DFT-PBEsol run on Ru2FeSi (Fm-3m) finished: E_f = -0.4 eV atom⁻¹
DFT-r2SCAN run on LaPdZnSi₂ (No. 119) finished: E_f = -0.8 eV atom⁻¹
r²SCAN+U run on CuNbO₃ (No. 12) finished: E_f = -2.2 eV atom⁻¹
r²SCAN+rVV10 run on chalcopyrite ZnSiAs2 (I-42d) finished: E_f = -0.3 eV atom⁻¹; vs experiment: formation enthalpy = -92.9 kJ/mol
r²SCAN+U run on Cd₂Pd₃O₈ (No. 12) finished: E_f = -0.9 eV atom⁻¹
r²SCAN+U run on CaCu(SeO₃)₂ (No. 15) finished: E_f = -1.5 eV atom⁻¹
r²SCAN+rVV10 run on GeS (No. 36) finished: E_f = -0.3 eV atom⁻¹; vs experiment: GeS (orthorhombic, Pnma): formation enthalpy = -69 kJ/mol
DFT-r2SCAN run on Ba2PbBiO6 (C2/m) finished: E_f = -2.0 eV atom⁻¹
DFT-r2SCAN run on Li₂ZnF₄ (No. 74) finished: E_f = -2.9 eV atom⁻¹
DFT-HSE06 run on ordered ZnTe₀.₅S₀.₅ (No. 122) finished: E_f = -0.8 eV atom⁻¹
r²SCAN+rVV10 run on Cs₆ScS₄ (No. 186) finished: E_f = -1.5 eV atom⁻¹
DFT-HSE06 run on Hg₂CdSe₃ (No. 9) finished: E_f = -0.5 eV atom⁻¹
DFT-r2SCAN run on V2Al3 (C2/m) finished: E_f = -0.3 eV atom⁻¹
r²SCANh run on SrZn₂O₃ (No. 36) finished: E_f = -2.1 eV atom⁻¹
DFT-r2SCAN run on SrNi4O8 (R-3m) finished: E_f = -1.4 eV atom⁻¹
DFT-r2SCAN run on Ca₄ZrO₆ (No. 167) finished: E_f = -3.3 eV atom⁻¹